DFT results

Within hybrid DFT (HSE06), a Ga substitutional next to interstitial Fe (Ga(Si)–Fe(i)) in diamond cubic elemental silicon (space group #227) (charge 0, spin 3/2, about C3v symmetry, nucleus: Si with 4 Si at 2.35 to 2.39 Å and 1 Fe at 2.79 Å, 2.79 Å from the atom with the most spin, mean of 3 alike) (remark: the isotropic part lacks core polarization) is found to have a smallest-magnitude principal value of the ²⁹Si hyperfine tensor of -3.36 MHz, a median-magnitude eigenvalue of A(²⁹Si) of -5.36 MHz and a largest-magnitude principal component of A(²⁹Si) of -6.20 MHz.

A P-for-Si substitution next to interstitial N (P(Si)–N(i)) in 4H-carborundum (4H polytype, charge +1, spin 1/2, on the quasi-cubic site of Si, about C1 symmetry, nucleus: Si with 1 N at 1.72 Å and 3 C at 1.84 to 1.91 Å, 2.53 Å from the atom with the most spin, mean of 2 alike) was studied in hybrid DFT (HSE06) (remark: the isotropic part lacks core polarization), where its smallest-magnitude principal value of the ²⁹Si hyperfine tensor equals -65.7 MHz, its median-magnitude eigenvalue of A(²⁹Si) equals -66.5 MHz and its largest-magnitude principal component of A(²⁹Si) equals -81.4 MHz.